Calculated properties

H at an interstitial site in amorphous In-Ga-Zn oxide (In:Ga:Zn = 2:3:1 at. ratio), 174-atom sample no. 2, Fermi level at the conduction band minimum, against ½H2 / hybrid DFT (HSE06) (remark: a learned potential made the glass; not checked against measurements) / E_form at the most stable site (OH beside 2 trapped e⁻, q = -1) -0.07 eV
H at an interstitial site in amorphous In-Si oxide (In:Si = 14:1 at. ratio), 152-atom sample no. 6, Fermi level at the conduction band minimum, against ½H2 / HSE06 (relaxed in HSE06) (remark: a learned potential made the glass; not checked against measurements; the trap may ionise in a larger cell; includes a lasting rearrangement of the glass) / E_form at the most stable site (OH beside 2 trapped e⁻, q = -1) 0.35 eV
H at an interstitial site in amorphous In-Si oxide (In:Si = 5:1 at. ratio), 155-atom sample no. 4, Fermi level at the conduction band minimum, against ½H2 / DD-PBE0 (remark: a learned potential made the glass; not checked against measurements) / defect formation energy at the lowest-energy site, q = +1 -0.89 eV / minimum E_form over sites (q = -1, non-hydride structures omitted at q = -1) 0.41 eV
interstitial H in amorphous In2O3 (in cells of 150 atoms), 150-atom sample no. 4, Fermi level at the conduction band minimum, against ½H2 / hybrid DFT (HSE06) (remark: a learned potential made the glass; not checked against measurements) / defect formation energy at the lowest-energy site, q = +1 -1.76 eV / minimum E_form over sites (q = -1, non-hydride structures omitted at q = -1) 1.39 eV
H at an interstitial site in amorphous In-Sn-Zn oxide (In:Sn:Zn = 4:1:1 at. ratio), 150-atom sample no. 4, Fermi level at the conduction band minimum, against ½H2 / HISS (remark: a learned potential made the glass; not checked against measurements) / defect formation energy at the lowest-energy site, q = +1 -1.07 eV / minimum E_form over sites (q = -1, non-hydride structures omitted at q = -1) 0.80 eV
H at an interstitial site in amorphous In-Ga-Zn oxide (In:Ga:Zn = 1:3:6 at. ratio), 154-atom sample no. 3, Fermi level at the conduction band minimum, against ½H2 / HISS (remark: a learned potential made the glass; not checked against measurements; includes a lasting rearrangement of the glass) / E_form at the most stable site (OH beside 2 trapped e⁻, q = -1) 0.31 eV
missing oxygen atom in amorphous In-Zn oxide with an In-to-Zn atomic ratio of 5:1, 174-atom sample no. 4, Fermi level at the conduction band minimum, against ½O2 / HISS (remark: a learned potential made the glass; not checked against measurements) / defect formation energy at the lowest-energy site, q = +2 1.59 eV
H at an interstitial site in amorphous In-Ga-Zn oxide (In:Ga:Zn = 2:1:1 at. ratio), 171-atom sample no. 7, Fermi level at the conduction band minimum, against ½H2 / HISS (remark: a learned potential made the glass; not checked against measurements; includes a lasting rearrangement of the glass) / E_form at the most stable site (OH beside 2 trapped e⁻, q = -1) -0.28 eV
V_O in amorphous In-Ga-Zn-O (In:Ga:Zn = 3:1:1 at. ratio), 168-atom sample no. 4, Fermi level at the conduction band minimum, against ½O2 / HISS (remark: a learned potential made the glass; not checked against measurements) / defect formation energy at the lowest-energy site, q = +2 2.61 eV
H at an interstitial site in amorphous In-Sn-Zn oxide (In:Sn:Zn = 1:1:1 at. ratio), 150-atom sample no. 1, Fermi level at the conduction band minimum, against ½H2 / DD-PBE0 (remark: a learned potential made the glass; not checked against measurements; includes a lasting rearrangement of the glass) / E_form at the most stable site (OH beside 2 trapped e⁻, q = -1) 0.10 eV
H at an interstitial site in amorphous In-Ga-Sn oxide (In:Ga:Sn = 4:1:1 at. ratio), mean over samples, Fermi level at the conduction band minimum, against ½H2 / hybrid DFT (HSE06) (remark: a learned potential made the glass; not checked against measurements) / defect formation energy at the lowest-energy site, q = +1 -1.58 eV / minimum E_form over sites (q = -1, non-hydride structures omitted at q = -1) 1.09 eV
H at an interstitial site in amorphous In-Mg oxide (In:Mg = 5:1 at. ratio), 145-atom sample no. 2, Fermi level at the conduction band minimum, against ½H2 / HSE06 (relaxed in HSE06) (remark: a learned potential made the glass; not checked against measurements) / defect formation energy at the lowest-energy site, q = +1 -1.51 eV / minimum E_form over sites (q = -1, non-hydride structures omitted at q = -1) 0.90 eV
H at an interstitial site in amorphous In-Hf oxide (In:Hf = 5:1 at. ratio), 155-atom sample no. 3, Fermi level at the conduction band minimum, against ½H2 / hybrid DFT (HSE06) (remark: a learned potential made the glass; not checked against measurements) / defect formation energy at the lowest-energy site, q = +1 -0.95 eV / minimum E_form over sites (q = -1, non-hydride structures omitted at q = -1) 0.76 eV
H at an interstitial site in amorphous In-Ga-Mg oxide (In:Ga:Mg = 1:1:1 at. ratio), 154-atom sample no. 1, Fermi level at the conduction band minimum, against ½H2 / DD-PBE0 (remark: a learned potential made the glass; not checked against measurements; corrected for the glass's own relaxation) / defect formation energy at the lowest-energy site, q = +1 -0.47 eV
H at an interstitial site in amorphous In-Ge oxide (In:Ge = 5:1 at. ratio), mean over samples, Fermi level at the conduction band minimum, against ½H2 / DFT (r2SCAN) (remark: a learned potential made the glass; not checked against measurements) / defect formation energy at the lowest-energy site, q = +1 -1.55 eV / minimum E_form over sites (q = -1, non-hydride structures omitted at q = -1) 1.20 eV
a-Ga2O3:H_i, 180-atom sample no. 5, Fermi level at the conduction band minimum, against ½H2 / HISS (remark: a learned potential made the glass; not checked against measurements) / defect formation energy at the lowest-energy site, q = +1 0.10 eV
H at an interstitial site in amorphous In-Sn oxide (In:Sn = 9:1 at. ratio), 153-atom sample no. 2, Fermi level at the conduction band minimum, against ½H2 / hybrid DFT (HSE06) (remark: a learned potential made the glass; not checked against measurements) / defect formation energy at the lowest-energy site, q = +1 -1.64 eV / minimum E_form over sites (q = -1, non-hydride structures omitted at q = -1) 1.13 eV
H at an interstitial site in amorphous In-W oxide (In:W = 14:1 at. ratio), 156-atom sample no. 6, Fermi level at the conduction band minimum, against ½H2 / DFT (r2SCAN) (remark: a learned potential made the glass; not checked against measurements) / defect formation energy at the lowest-energy site, q = +1 -1.72 eV / minimum E_form over sites (q = -1, non-hydride structures omitted at q = -1) 1.12 eV